{"compound": "germanium phosphide (GeP)", "system": "neutral vacancy on the P sublattice (site 3 of 3) in a sheet, 36-atom supercell, Ge-rich conditions", "method": "SevenNet-0 (machine-learned potential)", "formation energy [eV]": 0.73}
{"compound": "ordered GaTe0.5Se0.5", "system": "neutral vacancy on the Ga sublattice (next to 1 Ga and 3 Te) in a sheet, 36-atom simulation cell, with respect to the elemental phases", "method": "GGA-PBEsol", "remark": "doubtful", "formation energy [eV]": 2.31}
{"compound": "trigonal HfZr2CN2", "space_group": "P3m1, No. 156", "system": "neutral vacancy on the Hf sublattice, 24-atom simulation cell, with respect to the elemental phases", "method": "vdW-DF-C09", "remark": "doubtful: it includes the strain energy of another functional's geometry", "formation energy [eV]": 6.02}
{"compound": "tetragonal KAgTe", "space_group": "P4/nmm, No. 129", "system": "neutral Te-on-Ag antisite defect, 24-atom simulation cell, with respect to the elemental phases", "method": "DFT-LDA", "remark": "doubtful: it includes the strain energy of another functional's geometry", "formation energy [eV]": 1.40}
{"compound": "TiTaCN", "space_group": "R3m", "system": "neutral Ta vacancy, 28-atom cell, from the pure elements", "method": "GGA-PBE", "formation energy [eV]": 2.72}
{"compound": "rhombohedral Zr4C3N", "space_group": "R-3m, No. 166", "system": "neutral N-on-C antisite defect (site 1 of 2), 32-atom simulation cell, with respect to the elemental phases", "method": "PET-MAD-S 1.6 (machine-learned potential)", "formation energy [eV]": -1.98}
{"compound": "orthorhombic ordered Si0.5Ge0.5", "space_group": "Pmma, No. 51", "system": "neutral vacancy on the Si sublattice, biaxially strained by +3% in the (010) plane ({110} in cubic notation), cell of 32 atoms, silicon-rich conditions", "method": "SevenNet-l3i5 (machine-learned potential)", "formation energy [eV]": 2.18}
{"compound": "CaIn", "space_group": "I4/mmm", "system": "neutral C interstitial, 32-atom cell, In-rich", "method": "PET-MAD-S 1.6 (machine-learned potential)", "formation energy [eV]": 1.57}